{"compound": "CO5Zn3", "space_group": "P6_3/mmc", "method": "r²SCAN+rVV10", "mean atomic volume [A^3/atom]": 11.4}
{"compound": "AgF5Fe", "space_group": "P-1", "method": "r²SCAN+U", "magnetic moment [μB per atom]": 0.00}
{"compound": "ZnAl3O5", "space_group": "C2/c", "method": "DFT-r2SCAN", "E_f [eV/atom]": -2.90}
{"compound": "CaO5Ru2", "space_group": "Cmc2_1", "method": "DFT-r2SCAN", "calculated direct band gap [eV]": 0.19}